First-principles data

* Ge(100)-(2×1), with one H on each dimer atom, after adsorbing 6.3 O per nm², removal of one surface atom as GeO(g), 1.28 nm² cell: RPBE//r2SCAN+rVV10 (remark: not checked against measurements; a rebuilt layer, which a real surface needn't reach; an upper bound) lowest removal energy found among the sites, with any ligands supplied by the surface 2.90 eV
* 4H polytype SiC(112̄0), adsorbed Cl coverage 18.6 nm⁻² on the initially clean surface, removal of one surface atom as CCl4(g), cell area 1.07 nm²: HSE06//r2SCAN+rVV10 (remark: not checked against measurements; a rebuilt layer, which a real surface needn't reach; an upper bound) lowest removal energy found among the sites, with any ligands supplied by the surface 3.98 eV